Crystal	Symmetry	Case	Theory	Remark	Surface energy [J/m²]
tetragonal BeGeAs₂	I4̄2d	(110)-oriented surface, d_slab = 15.3 Å	MACE-MPA-0 (machine-learned potential)	-	0.69
Zr4C2TeSe	P-6m2	(11-20) surface, 8.7 Å film	MACE-MPA-0 (machine-learned potential)	-	1.55
tetragonal BaPtGa	P4/nmm	(100)-oriented surface, d_slab = 11.6 Å	r2SCAN+SOC	doubtful: it includes the strain energy of another functional's geometry	0.68
SrRuNiO6	P312	(11-20) surface, 5.0 Å film	SevenNet-l3i5 (machine-learned potential)	-	0.63
rhombohedral LaRhCuZn	R3m	(112̄0)-oriented surface, d_slab = 6.4 Å	MS-PBEl	doubtful: it includes the strain energy of another functional's geometry	1.13
orthorhombic YIrZn	Cmcm	(100)-oriented surface, d_slab = 4.1 Å	HSE	doubtful: it includes the strain energy of another functional's geometry	1.37
hexagonal Mn₃Ni	P6₃/mmc	(0001)-oriented surface, d_slab = 5.9 Å	PET-OMat-S (machine-learned potential)	-	2.43
MnPtCu2	I4/mmm	(100) surface, 7.4 Å film	r2SCAN+rVV10	doubtful: it includes the strain energy of another functional's geometry	2.13
tetragonal LaCoIrGe₂	I4̄m2	(100)-oriented surface, d_slab = 8.2 Å	r2SCAN+rVV10	-	1.69
hexagonal Mg₂RhSi	P6₃/mmc	(112̄0)-oriented surface, d_slab = 10.4 Å	r2SCAN+rVV10	-	1.56
hexagonal Pt₂Cu	P6₃/mmc	(0001)-oriented surface, d_slab = 13.2 Å	r2SCAN+D3(BJ)-ATM	-	1.35
Pb3Sn3SeTe5	P2/m	(110) surface, 11.6 Å film	r²SCAN	-	0.31
rhombohedral Mg₄Au₂Sn	R3̄m	(101̄1)-oriented surface, d_slab = 11.9 Å	MS-PBEl	-	0.82
orthorhombic Rh₅Ge₂Si	Pbam	(100)-oriented surface, d_slab = 8.1 Å	r²SCAN	-	1.73
trigonal Hg₂ZnSe₃	P3m1	(112̄0)-oriented surface, d_slab = 10.5 Å	GGA-PBEsol	-	0.22
monoclinic HfTi₄MoN₆	C2/m	(100)-oriented surface, d_slab = 9.1 Å	GGA-PBEsol	-	2.68
rhombohedral LaY₂ScIn₄	R3̄m	(101̄0)-oriented surface, d_slab = 7.6 Å	r2SCAN+SOC	doubtful: it includes the strain energy of another functional's geometry	0.97
tetragonal ZrTaSi	I4/mmm	(001)-oriented surface, d_slab = 21.9 Å	r²SCAN	-	1.88
orthorhombic AlVO₄	Cmcm	(110)-oriented surface, d_slab = 9.1 Å	HSE	-	1.48
tetragonal Li₂RaSiS₄	I4̄2m	(100)-oriented surface, d_slab = 13.2 Å	PET-MAD-S 1.6 (machine-learned potential)	-	0.48
cubic LaAgZn₂	Fm3̄m	(110)-oriented surface, d_slab = 7.2 Å	SevenNet-l3i5 (machine-learned potential)	-	0.50
CaMnF6	C2/m	(100) surface, 7.8 Å film	HSE	-	0.28
trigonal SrOs₂O₆	P3̄1m	(101̄1)-oriented surface, d_slab = 10.2 Å	GGA-PBEsol	-	0.82
hexagonal MoRuGe	P6̄m2	(112̄0)-oriented surface, d_slab = 8.4 Å	HSEsol+SOC	doubtful: it includes the strain energy of another functional's geometry	2.71